DFT results

| crystal | symmetry | theory | remark | electron effective mass m* [m_0] |
|---|---|---|---|---|
| triclinic Ba2Se3S | P1 | PBEsol | doubtful | 0.18 |